Calculated properties

optB88-vdW//rev-vdW-DF2 predicts that the reaction Mo((CH3)3CN)2Cl* → Mo((CH3)3CN)Cl* + (CH3)3CN* on Mo(110) (remark: the same calculation in rev-vdW-DF2 missed its lab check; the saddle has no imaginary mode on a rigid slab) has a reaction barrier measured from the adsorbed reactant of 0.24 eV.
RPBE//rev-vdW-DF2 predicts that the reaction Ru(OH)* → RuO* + H* on Ru(0001) has a reaction barrier measured from the adsorbed reactant of 1.55 eV.